Computed values

A-La₂O₃, fluorine–vacancy defect pair (F(O)–Vac(O)), charge -3, spin 1, on the O site with 6 La at a mean 2.73 Å and the O site with 4 La at a mean 2.39 Å, about C1 symmetry, nucleus: La with 6 O at 2.31 to 2.72 Å and 1 F at 2.95 Å, 3.83 Å from the atom with the most spin
functional: HSE06
remark: hardly checked against measurements for such a metal; the ground state is unsure; the orbital term is left out, and may be large; the isotropic part lacks core polarization
isotropic hyperfine constant a_iso of ¹³⁹La: 115 MHz
anisotropic ¹³⁹La hyperfine coupling constant b (A∥ = a + 2b): 12.5 MHz